DFT results

rev-vdW-DF2 predicts that the reaction Rh(acac)(CO)2* → Rh(acac)(CO)* + CO* on Rh(211) precovered with 1.7 acac per nm² (1.78 nm² cell, acac: acetylacetonate) (remark: this method missed its lab check on clean surfaces' barriers) has an activation energy from the adsorbed reactant of 0.58 eV.

rev-vdW-DF2 gives the reaction Si2Cl6* → 2 SiCl3* on Si-terminated C54-TiSi2(111) precovered with 5.1 I per nm² (1.36 nm² cell) (remark: this method missed its lab check on clean surfaces' barriers; the surface itself rearranges; the barrier may be too low, as DFT didn't follow the whole path) an activation energy from the adsorbed reactant of 2.14 eV and a TS energy vs. gas-phase reactant of 1.64 eV.

r2SCAN+rVV10//rev-vdW-DF2 predicts that the reaction Pt(CH3)3(Cp)* → Pt(CH2)(CH3)2(Cp)* + H* on Si-terminated PtSi(011) (axes b < a < c) precovered with 15.8 Si per nm² (1.58 nm² cell) (remark: the same calculation in rev-vdW-DF2 missed its lab check on clean surfaces' barriers; the search may have missed a lower arrangement of the layer) has an activation energy from the adsorbed reactant of 1.94 eV and a TS energy vs. gas-phase reactant of 1.27 eV.

r2SCAN+rVV10//rev-vdW-DF2 gives the reaction (MeCp)* → cyclo[C(CH3)CHCCHCH]* + H* on Al-terminated D023-ZrAl3(110) (remark: the same calculation in rev-vdW-DF2 missed its lab check) an activation energy from the adsorbed reactant of 1.31 eV.

rev-vdW-DF2 gives the reaction Ni(dmap)2* → Ni(CH3N(CH3)CH2C(CH3)O)(dmap)* + H* on Ni/Si-terminated NiSi(111) precovered with 2.6 Si per nm² (1.54 nm² cell, dmap: 1-dimethylamino-2-propoxide) (remark: this method missed its lab check on clean surfaces' barriers; the barrier may be too high, as the path starts above the reactants' lowest state) an activation energy from the adsorbed reactant of 1.03 eV and a TS energy vs. gas-phase reactant of -0.81 eV.

optB88-vdW//rev-vdW-DF2 gives dissociation of adsorbed AlClI into AlI* and Cl* on Al-terminated Ni2Al3(10-11) (remark: the same calculation in rev-vdW-DF2 missed its lab check) an activation energy from the adsorbed reactant of 0.29 eV.

r2SCAN+rVV10//rev-vdW-DF2 gives the reaction Ru(dmbd)(CO)3* → Ru(CH3C(CH2)C(CH2)CH2)(CO)3* + H* on Al-terminated RuAl(100) precovered with 1.9 CH3CH(CH2)CH3 per nm² (1.61 nm² cell, dmbd: 2,3-dimethylbutadiene) (remark: the same calculation in rev-vdW-DF2 missed its lab check on clean surfaces' barriers; DFT didn't follow the whole path) an activation energy from the adsorbed reactant of 1.21 eV.

optB88-vdW//rev-vdW-DF2 predicts that the cleavage of AlCl2* into AlCl* and Cl* on Al/Cu-terminated η2-CuAl(001) (setting with b shortest and a longest) (remark: the same calculation in rev-vdW-DF2 missed its lab check) has an activation energy from the adsorbed reactant of 0.31 eV.

RPBE//rev-vdW-DF2 gives the reaction CHCCCO* → CHCC* + CO* on Ir(100) an activation energy from the adsorbed reactant of 0.45 eV.

r2SCAN+rVV10//rev-vdW-DF2 predicts that Al(CH3)2Cl* → Al(CH3)2* + Cl* on Al/Rh-terminated RhAl(110) with 7.9 preadsorbed CH3 per nm² (1.01 nm² cell) (remark: the same calculation in rev-vdW-DF2 missed its lab check on clean surfaces' barriers; the saddle has no imaginary mode on a rigid slab; the layer rearranges into a higher form than its reference, and a lower one may exist) has an activation energy from the adsorbed reactant of 2.23 eV and a TS energy vs. gas-phase reactant of 1.50 eV.

rev-vdW-DF2 gives dissociation of adsorbed SiH4 into adsorbed SiH3 and adsorbed H on Si-terminated MnP-type RhSi(011) (axes b < a < c) precovered with 15.2 Si atoms/nm² (1.58 nm² cell) (remark: this method missed its lab check on clean surfaces' barriers) an activation energy from the adsorbed reactant of 0.69 eV, a reverse activation barrier from the separately adsorbed products of 1.61 eV and a TS energy vs. gas-phase reactant of 0.39 eV.

rev-vdW-DF2 gives AlI3* → AlI2* + I* over Al-terminated Al3Ti(110) in the presence of 3.6 N(CH3)2 per nm² (1.4 nm² cell) (remark: this method missed its lab check on clean surfaces' barriers; the layer rearranges into a higher form than its reference, and a lower one may exist; the barrier may be too high, as the path starts above the reactants' lowest state; the saddle has no imaginary mode on a rigid slab) an activation energy from the adsorbed reactant of 1.07 eV.

RPBE//rev-vdW-DF2 gives the reaction Hf(CH3)2Cp2* → Hf(CH2)(CH3)Cp2* + H* on Si-terminated HfSi(210) (axes b < c < a) an activation energy from the adsorbed reactant of 1.21 eV and a TS energy vs. gas-phase reactant of 1.25 eV.

RPBE//rev-vdW-DF2 gives the reaction Al(iPr-amd)(CH3)2* → Al(CH3)2* + iPr-amd* on Al-terminated NiAl(100) (iPr-amd: N,N'-diisopropylacetamidinate) (remark: the reactant is unbound in this method, so this means little) an activation energy from the adsorbed reactant of 0.48 eV.

rev-vdW-DF2 predicts that the reaction CH3CHCHC* → CH3CCHC* + H* on Co/Si-terminated CoSi2(110) (remark: this method missed its lab check) has an activation energy from the adsorbed reactant of 0.48 eV.

RPBE//rev-vdW-DF2 predicts that the reaction CH3CH2OH* → CH3CHOH* + H* on Mo(110) precovered with 1.7 C6H6 per nm² (1.75 nm² cell) (remark: the reactant is unbound in this method, so this means little) has an activation energy from the adsorbed reactant of 0.89 eV.

optB88-vdW//rev-vdW-DF2 predicts that the reaction Ru(CH2CHCHCH2)(PhEt)* → Ru(cyclo[C(CH2CH2)CHCHCHCHCH])(CH2CHCHCH2)* + H* on Ru(10-15) precovered with 11.8 H per nm² (1.69 nm² cell, PhEt: ethylbenzene) (remark: the same calculation in rev-vdW-DF2 missed its lab check on clean surfaces' barriers; an adsorbate's ring lies on the surface, and has nearly left its metal) has an activation energy from the adsorbed reactant of 1.24 eV.

RPBE//rev-vdW-DF2 gives the surface reaction SiBr3N(CH3)2(a) → N(CH3)2(a) + SiBr3(a) on ZrSi2(021) terminated by Si (cell with c < a < b) (remark: only an estimate, as no saddle converged; the reactant is unbound in this method, so this means little) an activation energy from the adsorbed reactant of 1.55 eV.

optB88-vdW//rev-vdW-DF2 predicts that the reaction Co(iPr-dad)2* → Co(iPr-dad)* + iPr-dad* on Co/Si-terminated CoSi(100) precovered with 0.6 iPr-dad per nm² (1.56 nm² cell, iPr-dad: 1,4-diisopropyl-1,4-diazabutadiene) (remark: the same calculation in rev-vdW-DF2 missed its lab check on clean surfaces' barriers; close to its periodic image, so may depend on the cell's size; a lower path may have been missed; only an estimate, as no saddle converged) has an activation energy from the adsorbed reactant of 1.89 eV.

r2SCAN+rVV10//rev-vdW-DF2 gives the reaction CH3CC* → CH2CC* + H* on Al/Cu-terminated θ-CuAl2(101) (remark: the same calculation in rev-vdW-DF2 missed its lab check) an activation energy from the adsorbed reactant of 1.21 eV.

optB88-vdW//rev-vdW-DF2 gives scission of surface-bound Al(CH3)2F into surface-bound Al(CH3)F and CH3 on the Al/Co termination of CoAl(110) (remark: the same calculation in rev-vdW-DF2 missed its lab check) an activation energy from the adsorbed reactant of 0.29 eV and a TS energy vs. gas-phase reactant of -1.05 eV.

optB88-vdW//rev-vdW-DF2 predicts that the decomposition of surface-bound CH3C(CH2)CH3 to surface-bound CH3C(CH)CH3 and hydrogen adatom on Ni(111) (remark: the same calculation in rev-vdW-DF2 missed its lab check) has an activation energy from the adsorbed reactant of 0.64 eV and a TS energy vs. gas-phase reactant of -0.41 eV.

rev-vdW-DF2 gives Si2H6* → SiH3SiH2* + H* on CsCl-type RuSi(110), Ru/Si termination, 2.1 C(CH2)3 per nm² precoverage (0.97 nm² cell, tmm: trimethylenemethane) (remark: this method missed its lab check on clean surfaces' barriers; an adsorbate has partly split; it may split as it lands) an activation energy from the adsorbed reactant of 0.52 eV.

rev-vdW-DF2 predicts that the bond scission of adsorbed Mo(CO)3 that gives Mo(CO)2* and CO* on the Si-terminated (110) surface of Mo5Si3 (remark: this method missed its lab check; the saddle has no imaginary mode on a rigid slab; the barrier may be too low, as DFT didn't follow the whole path) has an activation energy from the adsorbed reactant of 1.67 eV.